According to r2SCAN+rVV10, the reaction C2H2(g) → C2H2* (addition to dangling bonds; one C atom bonds to the bare site) at a bare Si atom at a step's edge on otherwise H-terminated 4H-SiC(000-1) with bilayer steps (co-adsorbed H on an adjacent Si, slab supercell with 2.62 nm² surface area per side) (remark: this method missed its lab check on barriers; a lower path may exist) has an E<sub>a</sub> (relative to the adsorbed state) of 0.11 eV, an E<sub>TS</sub> relative to separated reactants of -0.12 eV, a reverse activation barrier E<sub>a</sub>(rev) of 1.17 eV and an E<sub>a</sub>,overall (largest energy increase from any state to a later one) of 0.11 eV.